We ran DFT-r2SCAN on CoFe5 (space group No. 10) and found that its near-Fermi-level density of states (DOS, window half-width ≈ 0.2 eV) is 0.493 states/eV per atom, its degree of spin polarisation around E_F is -49.03 % and its highest spin moment of any atom is 2.643 Bohr magnetons.

When Zr2TiN (space group No. 71) is calculated with AM05, the near-Fermi-level density of states (DOS, window half-width ≈ 0.2 eV) is 0.786 states/eV per atom and the average v_F is 2.843 10⁵ m/s.

We ran WC on Ni7Ge (space group Fm-3m) and found that its near-Fermi-level density of states (DOS, window half-width ≈ 0.2 eV) is 1.323 states/eV per atom, its degree of spin polarisation around E_F is -62.62 % and its highest spin moment of any atom is 0.558 Bohr magnetons.

When GaInHf6N (space group No. 156) is calculated with r²SCAN-L, the near-Fermi-level density of states (DOS, window half-width ≈ 0.2 eV) is 0.873 states/eV per atom.

We ran DFT (LDA) on Ag2NiAu (space group P4/mmm) (at 6 GPa) (remark: doubtful: the average over energy may be far from the value at the Fermi level itself, and can even change the other way) and found that its near-Fermi-level density of states (DOS, window half-width ≈ 0.2 eV) is 0.550 states/eV per atom.

We ran DFT-r2SCAN on PbMgNaCs (space group No. 40) (remark: doubtful: the average over energy may be far from the value at the Fermi level itself, and can even change the other way) and found that its near-Fermi-level density of states (DOS, window half-width ≈ 0.2 eV) is 0.293 states/eV per atom.

When NiPdGe2 (space group No. 11) (-3.6% uniaxial strain along [001]) is calculated with DFT-r2SCAN, the near-Fermi-level density of states (DOS, window half-width ≈ 0.2 eV) is 0.296 states/eV per atom and the uniaxial stress (+ tensile, − compressive) is -4.179 GPa.

When Ga2InBSb4 (space group No. 160) is calculated with DFT (LDA), the near-Fermi-level density of states (DOS, window half-width ≈ 0.2 eV) is 0.070 states/eV per atom.